SCAN run on tetragonal O3PbV, spins antiparallel between neighbouring (001) planes finished: magnetic moment per atom = 0.0 μ_B/atom
GW (G0W0@PBE) run on wurtzite ZnS (P63mc) finished: calculated band gap E_g = 3.4 eV [measured: band gap = 3.91 eV (2H, 2 K, gap at Gamma)]
r²SCAN run on Ti (Im-3m, #229) finished: near-Fermi-level density of states (DOS, window half-width ≈ 0.2 eV) = 2.222 states/eV per atom, average Fermi velocity = 3.016 10⁵ m/s
SevenNet-0 (machine-learned potential) run on NaCl-type AsSn finished: V/N = 25 A^3/atom
r²SCAN run on Al3B4N8Sc (Pm, #6) finished: D_calc = 3.343 g/cc, average nearest-neighbor distance ⟨d_NN⟩ = 1.645 angstrom, a = 5.443 angstrom, b-axis lattice constant = 2.845 angstrom, lattice parameter c = 9.025 angstrom, angle between the a and c axes of the conventional cell = 91.86 °
GGA-PBEsol run on AuIn2Sb2 (P-1, #2), biaxially strained by -0.75% in the (001) plane finished: near-Fermi-level density of states (DOS, window half-width ≈ 0.2 eV) = 0.398 states/eV per atom, ΔE vs. the undeformed cell = 1.155 meV/atom, average in-plane stress (tensile positive) = -0.940 GPa
rigid-ion Morse (force field) run on MgO3Sn (C2/m, #12) finished: V/N = 12 A^3/atom
Tersoff (force field) run on GeSi3 (P2/m, #10), biaxially strained by +2.4% in the (001) plane finished: lowest zone-center optical phonon frequency (negative if imaginary) = 127.7 cm-1
PET-OMat-S (machine-learned potential) run on FeSi2 (P4/mmm, #123) finished: lowest zone-center optical phonon frequency (negative if imaginary) = 215.8 cm-1
GGA-PBEsol run on GeO6Si2 (C222, #21), [001] axis strained uniaxially by +2% finished: V/N = 15 A^3/atom
GGA-PBEsol run on Ru3Ni (Pmmm), at 7.5 GPa finished: longest Ru bond length in the first coordination shell = 2.653 angstrom, volumetric strain = -2.228 %
Stillinger-Weber (force field) run on CdS2Zn (P3m1, #156) finished: elastic stiffness constant C44 = 31.82 GPa
GLLB-SC run on wurtzite SeZn, at 2 GPa finished: calculated E_g (direct) = 2.479 eV [measured: SeZn (wurtzite, P63mc) at ambient pressure: band gap = 2.8 eV (0 K, direct)]
HSE06 run on O9Pb3SnTi2 (P4mm, #99), biaxially strained by -0.75% in the (001) plane finished: calculated band gap E_g = 2.9 eV
CHGNet 0.3.0 (machine-learned potential) run on CN3Ti3W (P3m1, #156), [11-20] axis strained uniaxially by +1% finished: ΔE vs. the undeformed cell = 0.719 meV/atom, applied uniaxial stress (σ > 0 for tension) = 2.299 GPa
SevenNet-l3i5 (machine-learned potential) run on NbO5W (I4mm, #107) finished: lowest zone-center optical phonon frequency (negative if imaginary) = -209.9 cm-1